{"compound": "C12H14Cl2N2O8", "space_group": "P-1", "method": "r2SCAN+rVV10 shifted to the HSE06 gap", "n∞": 1.68, "ε∞": 2.82, "refractive index at 589 nm": 1.71, "birefringence in the long-wavelength limit": 0.228, "Δn at 589 nm": 0.251, "Abbe number": 34}
{"compound": "Tc2SeS3", "space_group": "P-1", "method": "r2SCAN+rVV10", "valence-band density-of-states effective mass [m_e]": 2.4, "300 K effective density of valence-band states NV [cm^-3]": 9e+19, "ΔE(VB1–VB2) [eV]": 0.26}